Calculated properties

[DFT (r2SCAN)] Ba2Al6O11 in Pnnm, orthorhombic: electronic permittivity = 3.01, ionic permittivity = 7.05, refractive index = 1.73, birefringence = 0.023, reflectance below the gap = 0.072, electronic polarisability = 22.8 Å³ per formula unit
[r2SCAN+rVV10] defect chalcopyrite cadmium indium telluride: mean phonon frequency (Cd) = 94 cm-1, mean phonon frequency (In) = 116 cm-1, mean phonon frequency (Te) = 102 cm-1